Crystal	Space group	Case	Method	Remark	Result
high-pressure clinoenstatite (MgSiO₃)	-	Fe_Si center, doped with 12.5% iron	r2SCAN+rVV10	-	total spin moment per cell 4 μB; highest spin moment of any atom 3.038 μB
fergusonite LuTaO₄	#15	Fe_Ta center, substituted fraction x = 1/4	AM05	-	total spin moment per cell 3 μB; highest spin moment of any atom 2.229 μB
KO₂Cl	#63	Te_Cl center, substituted fraction x = 1/8	r2SCAN	-	total spin moment per cell 1 μB
2H-YCuO₂	#194	W_Cu center, substituted fraction x = 1/8	HLE17	-	total spin moment per cell 1.017 μB; highest spin moment of any atom 0.874 μB
UAl2	Fd-3m	Sr substituting for U, 1 in 8	LDA	doubtful	total spin moment per cell 15.09 μB
YSc₂In₃Se₆	#12	Pb_In center (site 1 of 2), substituted fraction x = 1/9	WC	-	total spin moment per cell 0.924 μB; highest spin moment of any atom 0.343 μB
Ru₇CoAl₈	#65	Fe_Ru center (site 1 of 4), substituted fraction x = 1/14	BEEF-vdW	doubtful	total spin moment per cell 2.286 μB
K3OBr	P4/mbm	neutral K vacancy (10-fold site), 30-atom cell	r2SCAN+D4	-	total spin moment per cell 1 μB; highest spin moment of any atom 0.295 μB
LiCa2ReO6	C2/m	neutral O vacancy (2-fold site), 40-atom cell	r2SCAN+D3(BJ)	-	total spin moment per cell 2 μB; highest spin moment of any atom 0.389 μB
Ba₂CaPd₃O₆	#69	Ga_Pd center (site 2 of 2), substituted fraction x = 1/6	PBEsol	-	total spin moment per cell 1 μB; highest spin moment of any atom 0.567 μB
Na₂TaBiO₆	#146	Ge_Bi center, substituted fraction x = 1/4	MN15-L	doubtful	total spin moment per cell 0.333 μB; highest spin moment of any atom 0.040 μB
InN	F-43m	Br substituting for N, 1 in 16	r2SCAN+D3(BJ)-ATM	doubtful: the moment doesn't fit the electron count, so bands are partly filled on this k-mesh	total spin moment per cell 0.574 μB; highest spin moment of any atom 0.022 μB
RbMgH₂F	#123	V_Mg (q = 0) center, supercell of 40 atoms	AM05	doubtful: the moment doesn't fit the electron count, so bands are partly filled on this k-mesh	total spin moment per cell 1.554 μB; highest spin moment of any atom 0.086 μB
X1-Lu₂SiO₅	-	Zn_Si center, substituted fraction x = 1/4	r2SCAN+rVV10	-	total spin moment per cell 2 μB; highest spin moment of any atom 0.532 μB
Zr₃GeO₈	#121	Rh_Zr center (8-fold site), substituted fraction x = 1/6	optB86b-vdW	-	total spin moment per cell 1 μB; highest spin moment of any atom 0.562 μB
In3Ga4P4As3	R3m	neutral Ga vacancy (next to 4 As), 42-atom cell	LDA	doubtful: the moment doesn't fit the electron count, so bands are partly filled on this k-mesh	total spin moment per cell 0.513 μB; highest spin moment of any atom 0.101 μB